Compound  Space group  Functional  Hole effective mass (harmonic mean over directions) [m_e]
Sc4AlN5  Immm  r²SCAN+rVV10  0.382
SrAl2SnO6  I-42m  LAK  1.304